First-principles data

Hg<sub>2</sub>Cd<sub>5</sub>Zn<sub>3</sub>Se<sub>2</sub>Te<sub>8</sub> (space group No. 6); PET-OMat-S (machine-learned potential); shear modulus (Hill average): 15.58 GPa; Young's modulus (Hill average): 41.02 GPa; highest zone-centre vibration of the computed cell: 176.9 cm⁻¹; energy of mixing from Cd4HgSeTe4 and Zn4HgSeTe4 in the R3m structure: 9.863 meV/atom; Poisson's ratio (Hill average): 0.316; longitudinal speed of sound in a polycrystal: 3.142 km/s